Calculations on bismuth cobaltite in R3, No. 146 with r²SCAN yield a magnetization M of 0.4 Bohr magnetons per atom. With r²SCAN, we obtain for Fe7Sn in Im-3m, No. 229 a V/N of 13 A^3/atom. Calculations on Na2SiSe3 in C2/m, No. 12 with r²SCAN yield a V/N of 28 A^3/atom. With r²SCAN, we obtain for Cu4ScO8 in I-4, No. 82 a magnetization M of 0.1 Bohr magnetons per atom. Calculations on PbPt2O6 in Pmn21, No. 31 with r²SCAN yield a magnetization M of 0.0 Bohr magnetons per atom. Calculations on barium ditelluride in I4/mcm, No. 140 with r2SCAN+rVV10 yield a calculated bandgap of 0.7 eV. Calculations on Nb2MoB2 in Cmmm, No. 65 with GGA-PBE yield a V/N of 12 A^3/atom. Calculations on Li3Fe5O8 in P1, No. 1 with r²SCAN yield a V/N of 11 A^3/atom. Calculations on KNiAs in Pnma with r²SCAN yield a V/N of 25 A^3/atom. Calculations on Bi2FeAlO6 in Pc with r2SCAN+U yield a theoretical density of 8.34 g/cm3 and an energy above the convex hull of competing phases of 42 meV/atom. Calculations on silver bismuth sulfide in R-3m, No. 166 with r²SCAN yield a high-frequency dielectric constant ε∞ (r2SCAN) of 14.08. Calculations on Cu6TiWS8 in F-43m with HSE yield a calculated bandgap of 2.1 eV. Calculations on LiSrScTe3 in Cmcm with r2SCAN+rVV10 yield a bulk modulus of 41 GPa. With GGA-PBE, we obtain for lutetium scandate in R-3, No. 148 an E_form of -3.5 eV/atom. Calculations on B3O4F in Cmc21, No. 36 with r²SCAN yield a V/N of 8 A^3/atom. With HSE, we obtain for Ca4TiN4 in P-1, No. 2 a magnetization M of 0.0 Bohr magnetons per atom. With r2SCAN+U, we obtain for Fe2O(AsO4) in I41md, No. 109 a V/N of 12 A^3/atom. Calculations on metaarsenic acid in P1, No. 1 with r²SCAN yield a calculated bandgap of 3.6 eV. With GGA-PBE, we obtain for Ti4Ta5Ru9 in P-3m1 a bulk modulus of 238 GPa. Calculations on K2NiF4-type K2MgF4 with PBE0 yield a calculated lowest direct bandgap of 9.62 eV, a theoretical density of 2.82 g/cm3 and an energy above the convex hull of competing phases of -3 meV/atom. Experiment gives K2MgF4 (I4/mmm) a density of 2.88 g/cm³ (pycnometry). With r2SCAN+rVV10, we obtain for YScSb in P4/nmm, No. 129 (remark: the magnetic order is undecided) a maximum local magnetic moment of 0.29 μ_B, a magnetization of 0.05 T, a modulus of the electron spin polarization P(EF) of 24 % and an energy gain of the FM state over the most stable alternative spin configuration of 1 meV per magnetic atom. Calculations on TiHgB in P-3m1, No. 164 with r²SCAN yield a V/N of 14 A^3/atom. With r²SCAN, we obtain for CsTl2LaF6 in P-3m1, No. 164 a high-frequency dielectric constant ε∞ (r2SCAN) of 2.74. With r²SCAN, we obtain for monoclinic ReO2 in P21/c a maximum local magnetic moment of 0.71 μ_B, a magnetization of 0.00 T, a modulus of the electron spin polarization P(EF) of 0.0 % and an energy gain of the FM state over the most stable alternative spin configuration of -27 meV per magnetic atom. With HSE, we obtain for HgHfF6 in P-6 a calculated lowest direct bandgap of 5.83 eV. With r2SCAN+rVV10, we obtain for Rb2SrBr4 in I4/mmm, No. 139 a theoretical density of 3.25 g/cm3, an energy above the convex hull of competing phases of 86 meV/atom and a cohesive energy Ec of 3.47 eV/atom. Calculations on TlRhTeBr2 in C2/m with r2SCAN+rVV10 yield a magnetization M of 0.0 Bohr magnetons per atom. Calculations on Y2Fe5Ni3B2 in P6mm, No. 183 with r²SCAN yield a magnetization M of 0.0 Bohr magnetons per atom. Calculations on LiCuNbBr7 in P1, No. 1 with r2SCAN+rVV10 yield a V/N of 27 A^3/atom. With r2SCAN+rVV10, we obtain for Rb4NbSbCl12 in P4/mmm a magnetization M of 0.0 Bohr magnetons per atom. With a learned potential, which relaxed it where DFT didn't, we obtain for Li3Lu3Te2O12 in P1 a volume after relaxation with a machine-learning potential only of 11.00 A^3/atom, a formation energy (MLIP relaxation, no DFT) of -2.602 eV/atom and a ML-potential energy above competing phases at the potential's own optimised structure of 52 meV/atom. Calculations on V3SbH4 in P4/mmm, No. 123 with r²SCAN yield an E_form of -0.2 eV/atom.